DFT results

With r2SCAN meta-GGA, we obtain for an O atom (bonded to 2 Ga and 1 Zn; 2.91 Å from the defect) at an O vacancy holding one H (charge +1; as H on metal; the missing O was bonded to 2 In and 1 Zn; nearest metals In at 2.0 Å, In at 2.1 Å, Zn at 2.2 Å, Zn at 3.1 Å and Ga at 3.2 Å) in amorphous InGaZnO4 of low density (5.24 g/cm³) (remark: not checked against measurements; a learned potential made the glass; without the cell's charged background, about 0.2 eV higher per unit of positive charge; with the core hole its sign may differ) an O 1s BE shift (initial state only) vs. mean O BE of the defect-free film of -0.05 eV and an O 1s binding energy shift in the initial-state approximation, relative to the same atom without the defect of 0.22 eV.